With PBEsol ΔSCF on r2SCAN+rVV10 geometries, we obtain for a Zr atom (bonded to 4 Cl, and to O of the surface) of intact adsorbed ZrCl4 on dehydrated amorphous SiO2 with strained, exposed Si sites and 1.4 free OH/nm² (coverage 0.69 per nm²) (remark: its lab check passed, but had no case like this; one small patch, and a learned potential made the glass; the surface is metastable, as it has a lower form; its calibration, in a metal, may not carry over; at best metastable, as a reacted form is lower; less sure for a transition metal in a compound) a core-level Zr 3d5/2 binding energy (from the vacuum level of the adsorbate-free surface, calibrated to one measured line) of 187.86 eV.
Calculations on a surface Zr atom (bonded to 6 O, and to O of the adsorbate; 1.8 Å below the adsorbate-free surface's top heavy atom) beside reacted H2O2 (split into HO2 (on Zr) and H (on O)) on monoclinic ZrO2(-111) hydroxylated to 4.5 bridged OH groups/nm² (coverage 0.75 per nm²) with r2SCAN ΔSCF on r2SCAN+rVV10 geometries (remark: its lab check passed, but had no case like this; its calibration, in a metal, may not carry over; other products may be lower; less sure for a transition metal in a compound) yield a core-level Zr 3d5/2 binding energy (from the vacuum level of the adsorbate-free surface, calibrated to one measured line) of 186.09 eV.